Computed values

We ran DFT-r2SCAN on trigonal zinc sulfide (ZnS) (P3m1, #156) and found that its electron effective mass for density of states calculations is 0.20 m0, its effective density of states at the conduction band edge at room temperature is 2.3e+18 per cm³, its E_CB2 − E_CB1 is 0.01 eV, its effective mass of holes is 1.3 m0, its valence-band density-of-states effective mass is 1.8 m0 and its VB effective density of states at room temperature is 6.3e+19 per cm³. When ZnS (phase not stated) is measured, the hole mass is 0.59 m_e.

We ran r²SCAN+U on cubic K2FeIrO6 (Fm-3m, #225) and found that its volume is 12.0 Å³ per atom.